First-principles data

We ran HSE on a (101) surface slab of Ta₂Al (roughly 10 Å in thickness, outermost Al sites occupied by Co) and found that its calculated band-gap energy is 0.00 eV.
When Ca₄Mg(110) (P4̄2₁c, #114) (19.9 Å thick layer) is calculated with r²SCAN, the mean distance to the closest neighbouring atom is 3.409 angstrom, the height difference between the highest and lowest nuclei in the film is 18.35 angstrom and the smallest interatomic separation is 3.342 angstrom.
We ran r²SCAN+rVV10 on Ta2Ga2O2BrCl7 (P1) (remark: doubtful: it includes the strain energy of another functional's geometry) and found that its formation energy per atom is -1.68 eV atom⁻¹.
We ran r²SCAN+SOC on Ti₂SnN (P6₃/mmc, #194) and found that its mean density of states in a window of roughly ±0.4 eV centred on EF is 0.632 states/eV per atom.
When an isolated sheet of Hf₂ZrSe₆ (C2/m, #12) (1-layer) is calculated with r²SCAN+D3(BJ), the mean distance to the closest neighbouring atom is 2.668 angstrom, the out-of-plane distance between the outermost atoms is 3.128 angstrom, the cell length a is 3.768 angstrom and the lattice parameter b is 19.56 angstrom.
We ran DFT-LDA on ZrIrCu (Cmcm, #63) and found that its mean density of states in a window of roughly ±0.2 eV centred on EF is 0.584 states/eV per atom.
When Fe₂Co₄CGe₂(101) (I4/mmm, #139) (12.4 Å thick layer) is calculated with r²SCAN (remark: doubtful: it includes the strain energy of another functional's geometry), the surface energy γ is 1.04 J m-2.
When LaYAgCu (F4̄3m, #216) is calculated with HSE, the mean density of states in a window of roughly ±0.2 eV centred on EF is 0.584 states/eV per atom and the average band velocity magnitude at EF is 4.882 10⁵ m/s.
We ran GGA-PBEsol on a neutral O vacancy in GdNi2O4 (I41/a) (28-atom cell) and found that its mean density of states in a window of roughly ±0.4 eV centred on EF is 0.664 states/eV per atom, its spin polarization near the Fermi level is -28.84 %, its total magnetic moment per cell is 31.26 μB and its largest single-site spin moment (m_max) is 6.868 μB.
We ran HSE on neutral antisite aluminum on the ruthenium sublattice in RuPt₄Cu₂Al (P4/mmm, #123) (32 atoms per supercell) and found that its mean density of states in a window of roughly ±0.4 eV centred on EF is 0.489 states/eV per atom.
When La₁₀ZnAgPb₆ (P3̄1m, #162) is calculated with r²SCAN, the mean density of states in a window of roughly ±0.4 eV centred on EF is 0.973 states/eV per atom, the Voigt–Reuss–Hill shear modulus is 21.98 GPa, the VRH Young's modulus is 57.19 GPa, the Hill-averaged Poisson ratio is 0.301, the polycrystalline P-wave velocity is 3.117 km/s and the shear sound speed (polycrystalline) is 1.663 km/s.
When Y₂Cu₂Ge (C2/m, #12) is calculated with GGA-PBEsol, the atomic volume is 18.9 A^3/atom.